DFT results

CaVO2 [R-3m, No. 166] (start: r²SCAN) was studied in spin-polarised G0W0 from r2SCAN (with PBEsol+U's spin-orbit coupling added), where its band gap by G0W0 from r2SCAN with spin-orbit coupling equals 2.87 eV, its splitting of the conduction edge between the spins by G0W0 from r2SCAN with spin-orbit coupling equals 0.00 eV and its margin from the conduction edge up to the lowest empty d level by G0W0 from r2SCAN with spin-orbit coupling equals 0.06 eV.